Task: estimate the PBEsol on r2SCAN geometries result for interstitial Mg in amorphous Si2N2O (charge q = 0, average of all cells) (remark: not checked against measurements; a learned potential made the glass; a lower path may be missing; the guest binds to a flaw of the glass in some cells).
Answer: diffusion barrier for 10 Å of travel starting at the global-minimum site 2.78 eV

Task: estimate the HSE06 on r2SCAN+rVV10 geometries result for monoclinic P21/c HfO2 with 6.25% cation-site La doping and 1.56% of O sites vacant for charge compensation (epitaxially strained to the (111) plane of the polar phase at +2% biaxial strain, in its own lowest-energy orientation, single Hf30La2O63 SQS) (remark: not checked against measurements).
Answer: theoretical bandgap (counting any defect levels) 5.2 eV